Simulation summary

According to r2SCAN meta-GGA, AgRhS2 in C2/m (remark: without LO-TO splitting) has a highest zone-center phonon frequency of 372 cm⁻¹.
According to r²SCAN+rVV10, RbNaZnTe2 in Cmc21 (remark: without LO-TO splitting) has a highest zone-center phonon frequency of 233 cm⁻¹.
At the r²SCAN+rVV10 level, KLiBe2F6 in I41/a, no. 88 (remark: without LO-TO splitting) shows a highest zone-center phonon frequency of 1017 cm⁻¹.
At the HSE06 hybrid DFT level, Hf7O10F8 in P21/m, no. 11 (remark: without LO-TO splitting) shows a highest zone-center phonon frequency of 887 cm⁻¹.
At the HSE06 hybrid DFT level, CaMgGeO4 in Pnma, no. 62 (remark: without LO-TO splitting) shows a highest zone-center phonon frequency of 788 cm⁻¹.
At the HSE06 hybrid DFT level, CsZnPO4 in Pna21, no. 33 (remark: without LO-TO splitting) shows a highest zone-center phonon frequency of 1152 cm⁻¹.
At the r2SCAN meta-GGA level, AgNbO3 in Pmc21, no. 26 (remark: without LO-TO splitting) shows a highest zone-center phonon frequency of 856 cm⁻¹.
At the r2SCAN meta-GGA level, Ca2ScNbO6 in C2/m (remark: without LO-TO splitting) shows a highest zone-center phonon frequency of 812 cm⁻¹.